* β-PdBi, r²SCAN meta-GGA geometry, axes labelled c, a, b from longest to shortest: r²SCAN+SOC average Fermi velocity 5.97 ×10⁵ m/s
* single Cu adatom on monolayer MoS2 under 1.5% of biaxial tension: HSE06//r²SCAN+rVV10 (remark: the same calculation in r2SCAN+rVV10 missed its lab check on barriers) activation energy for adatom hopping along the easiest direction 0.323 eV
* amorphous In-Ga-Zn oxide (In:Ga:Zn = 1:1:4), O atom (of a hydroxyl; neighbours Ga at 1.90 Å (which has 4 O), Zn at 2.04 Å (4 O); H at 0.981 Å; 0.98 Å from the defect) at interstitial H (charge +1; as a hydroxyl; nearest metals Ga at 2.4 Å, Zn at 2.6 Å, In at 2.6 Å, Ga at 3.1 Å and Ga at 3.5 Å): HSE06 on r²SCAN geometries (remark: such values missed their lab check; a learned potential made the glass) ¹⁷O quadrupole coupling C_Q (eQV_zz/h) -5.59 MHz, quadrupole asymmetry parameter η 0.85
* bond scission in a free Rh(CO)$_{3}$(NO) molecule to form Rh(CO)$_{3}$ and NO: PBE0-D3(BJ)//ωB97X-D3(BJ) (remark: not checked against measurements) dissociation energy at 0 K 1.45 eV
* CH$_{3}$CC on the (10$\bar{1}$5) surface of ruthenium: rev-vdW-DF2 (remark: this method missed its lab check) energy of formation from CH$_{4}$(g) and H$_{2}$(g) 1.69 eV
* N DB with two Ga back bonds and one Al back bond near the Si$_{3}$N$_{4}$/Al$_{0.25}$Ga$_{0.75}$N interfaces on the polar faces, 0.9 Å into the Al0.25Ga0.75N from interface 2, the N face, (000-1), of Al0.25Ga0.75N against Si3N4, total charge 0, reaction: N• + H2 → N-H + H: LC-ωPBE (remark: one path at one site in one model; the released atom ends up bonded, not free; an end point may not be fully relaxed; more than one step, with one saddle converged; not checked against measurements) transition-state energy, E$_{TS}$, with the bare neutral dangling bond and H$_{2}$ in the gas phase as the energy zero 0.50 eV
* D022 Al3Ti(112) / 7.3 Cl atoms per nm² / D022 Al3Ti(112) junction, bottom layer named first, in-plane close-packed rows parallel, upper lead aligned with lower lead: LAK + Landauer transport (remark: the same calculation in r2SCAN missed its lab check on sharp joins of pure metals; an idealized interface) resistance-area product 6.49 fΩ m², mean electron reflectivity 77.1 %, Landauer conductance per unit area 0.1187 ×10¹⁵ S/m²
* Al$_{3}$Ta (I4/mmm, no. 139), chemical (antisite) disorder, DO22 structure, LRO = 0.75, vs. 1 when fully ordered and 0 for random site occupancy: DFT (PBEsol) atomic RMSD from ideal lattice sites 0.07 Å, largest principal strain against the perfect crystal at equal volume (in any cell, uncertain by up to 2 points) 2.5 %